intermetallic Zr<sub>3</sub>IrGa<sub>5</sub> (10-10) (P-62m, hexagonal), slab thickness = 11.5 Å | PBEsol | surface energy σ 1.6 J/m2
β-Ge3N4 (P63/m), Te substituting for Ge, 1 in 12 | HSE06 | unit-cell edge length a 8.092 Å | lattice parameter c 3.115 Å | average distance from the impurity site to the 4 nearest atoms 2.082 Å | relative variation of the volume per atom 1.351 %
HfRu2Ge (Fm-3m), (110) surface, 6.6 Å film | BLYP (remark: doubtful) | density of states N(E) averaged over approximately E<sub>F</sub> ± 0.2 eV 0.705 states/eV per atom
In<sub>6</sub>SnP<sub>4</sub>As<sub>2</sub>Sb (C2, monoclinic), near configuration | HSE06 (remark: doubtful: it includes the strain energy of another functional's geometry) | energy change ΔE on forming the pair from isolated defects -0.093 eV
monoclinic ZrO<sub>2</sub>, Bi<sub>Zr</sub> center, 1 in every 16 substituted | LDA (remark: doubtful: it includes the strain energy of another functional's geometry) | ΔE<sub>sub</sub> 9.0 eV
intermetallic Ir<sub>8</sub>Rh<sub>2</sub>Co (0 0 1) (C2/m, monoclinic), slab thickness = 5.8 Å | PBEsol | E<sub>vac</sub> − E<sub>F</sub> 4.8 eV
intermetallic Ti<sub>5</sub>Ru<sub>6</sub>Zn (C2/m, monoclinic), Mn<sub>Ti</sub> center (site 2 of 3), 1 in every 10 substituted | PET-OMat-S (machine-learned potential) | ΔE<sub>sub</sub> 1.7 eV
MgZr3C2 (P63/mmc), neutral Mg-on-Zr antisite (6-fold site), 36-atom cell | r²SCAN | density of states N(E) averaged over approximately E<sub>F</sub> ± 0.4 eV 0.547 states/eV per atom
Pb<sub>4</sub>CdSTe<sub>4</sub> (C2/m, monoclinic), neutral V<sub>Pb</sub> center (next to 6 Te), 30-atom supercell, elemental reference states | MACE-MPA-0 (machine-learned potential) | ΔE<sub>f</sub> 1.3 eV
intermetallic Rh<sub>5</sub>Co (10-10) (P-3m1, trigonal), slab thickness = 6.9 Å | PBEsol | density of states N(E) averaged over approximately E<sub>F</sub> ± 0.2 eV 1.639 states/eV per atom | electron spin polarization in an energy window around E<sub>F</sub> -1.86 % | largest atomic spin magnetic moment 1.798 μB
RbK4CuSb2 (No. 166) | SCAN+rVV10 (remark: doubtful: it includes the strain energy of another functional's geometry) | formation energy per atom -0.4 eV atom⁻¹
chromium iron silicide (CrFeSi) (F-43m, cubic), (1 1 0)-oriented surface, slab thickness = 5.6 Å | MS2 (remark: doubtful) | net magnetization 0.8 Bohr magnetons per atom
intermetallic Zr<sub>3</sub>Ti<sub>2</sub>Zn (P4/mmm, tetragonal) | LDA | theoretical band gap 0.0 eV
CaWO4 (C2/c), Lu substituting for Ca, 1 in 4 | PBEsol+SOC (remark: doubtful: differences from other cells or methods may come from unequal k-meshes, smearings or other settings) | largest atomic spin magnetic moment 0.483 μB
HfSnSe2Te2 (P3m1) | mBEEF | density of states N(E) averaged over approximately E<sub>F</sub> ± 0.4 eV 0.170 states/eV per atom
CaMgSb2 (Pmmn), (100) surface, 4.4 Å film | r2SCAN+D3(BJ) (remark: doubtful: it includes the strain energy of another functional's geometry) | surface energy σ 0.6 J/m2